First-principles data

r2SCAN meta-GGA gives orthorhombic sodium calcium bismuth hydride NaCa₃Bi₂H (100) (Immm, #71) (d_slab = 6.9 Å) a work function Φ of 3.5 eV.
HSE12s gives a (110) film of Sc4PdIn3 (about 9 Å thick (on the ordered crystal's own axes), with Al for the outermost In) a work function Φ of 3.7 eV.
vdW-DF2 gives orthorhombic intermetallic MoRu₂Ni (100) (Imm2, #44) (d_slab = 8.1 Å) a work function Φ of 4.8 eV.
HSE06 hybrid DFT gives the (11-20) surface of NiCu5 (P-3m1) (3.8 Å film) (remark: doubtful) a work function Φ of 4.4 eV.
r2SCAN meta-GGA gives tetragonal intermetallic WNi₃ (100) (I4/mmm, #139) (d_slab = 7.1 Å) a work function Φ of 5.0 eV.
vdW-DF predicts that tetragonal intermetallic IrPt (100) (P4/nmm, #129) (d_slab = 6.8 Å) has a work function Φ of 4.9 eV.
DFT (PBEsol) predicts that tetragonal intermetallic La₆AgGa (100) (I4/mmm, #139) (d_slab = 5.3 Å) has a work function Φ of 3.1 eV.
v2-sregTM gives trigonal intermetallic Ca₂Cu₃ (112̄0) (P3̄m1, #164) (d_slab = 8.2 Å) a work function Φ of 3.4 eV.
r2SCAN meta-GGA gives monoclinic intermetallic Hf₂CoAu (010) (P2₁/m, #11) (d_slab = 8.3 Å) a work function Φ of 4.1 eV.
HSE12s gives the (110) surface of Mg5Ag4Cu (P4/mmm) (9.1 Å film) a work function Φ of 4.0 eV.
r2SCAN+SOC predicts that the (100) surface of ZrTiAs (I4/mmm) (5.6 Å film) has a work function Φ of 3.7 eV.
v2-sregTM predicts that tetragonal strontium copper rhodium antimonide SrCuRhSb₂ (100) (P4/nmm, #129) (d_slab = 9.1 Å) has a work function Φ of 4.0 eV.
optB88-vdW predicts that cubic intermetallic ScAuZnIn (110) (F4̄3m, #216) (d_slab = 7.0 Å) has a work function Φ of 4.4 eV.
HSE06 hybrid DFT predicts that rhombohedral zirconium tantalum molybdenum carbide Zr₂TaMoC₄ (112̄0) (R3m, #160) (d_slab = 6.4 Å) has a work function Φ of 3.5 eV.
r2SCAN meta-GGA gives tetragonal intermetallic Y₃PdAg₂ (110) (P4/mmm, #123) (d_slab = 5.0 Å) a work function Φ of 3.1 eV.
r2SCAN+SOC gives the (110) surface of HgSnBi2 (Fm-3m) (10.8 Å film) a work function Φ of 4.1 eV.
DFT-LDA predicts that orthorhombic hafnium tungsten silicide HfWSi (100) (Pnma, #62) (d_slab = 13.8 Å) has a work function Φ of 3.7 eV.
DFT (PBEsol) gives orthorhombic intermetallic IrCoNiAl₃ (010) (Amm2, #38) (d_slab = 8.2 Å) a work function Φ of 5.0 eV.
rev-vdW-DF2 predicts that a sheet of WMo2SnS8 (Pm) (2 layers) has a work function Φ of 5.8 eV.
DFT (PBEsol) gives orthorhombic intermetallic YZr₂Ga (110) (Cmcm, #63) (d_slab = 8.3 Å) a work function Φ of 3.2 eV.
DFT-LDA gives orthorhombic intermetallic CuAl₅ (110) (Pmmm, #47) (d_slab = 6.7 Å) a work function Φ of 4.2 eV.
r2SCAN meta-GGA predicts that the (110) surface of BaAg2Sb2 (P4/nmm) (4.8 Å film) has a work function Φ of 3.9 eV.
DFT (PBEsol) predicts that tetragonal titanium tantalum germanide Ti₂TaGe₂ (100) (P4/mbm, #127) (d_slab = 13.5 Å) has a work function Φ of 4.2 eV.
PBEsol+SOC gives the (11-20) surface of PtNiF2 (R-3m) (7.0 Å film) (remark: doubtful) a work function Φ of 5.1 eV.
DFT-LDA gives monoclinic intermetallic Ru₄Ni₃ (001) (C2/m, #12) (d_slab = 22.8 Å) a work function Φ of 4.7 eV.
HSE12s gives cubic intermetallic Rh₃Ga (111) (Pm3̄m, #221) (d_slab = 6.6 Å) a work function Φ of 4.8 eV.
DFT (PBEsol) gives the (010) surface of Ir3Zn2Ga (Cmmm) (6.4 Å film) a work function Φ of 5.1 eV.
HSE06 hybrid DFT predicts that the (110) surface of Hf2FeIn (P4/mmm) (10.7 Å film) has a work function Φ of 4.2 eV.
DFT (PBEsol) predicts that orthorhombic GdTiO₃ (100) (d_slab = 5.6 Å) has a work function Φ of 3.0 eV.
WC gives the (100) surface of Hf3ZnGa3 (C2/m) (9.5 Å film) a work function Φ of 3.6 eV.
r2SCAN+SOC gives hexagonal intermetallic Sr₃PdSn₃Bi₂ (101̄0) (P6̄2m, #189) (d_slab = 14.1 Å) (remark: doubtful) a work function Φ of 2.9 eV.
DFT (PBEsol) predicts that tetragonal VW₂GeSi₅ (110) (I4mm, #107) (d_slab = 4.5 Å) has a work function Φ of 4.5 eV.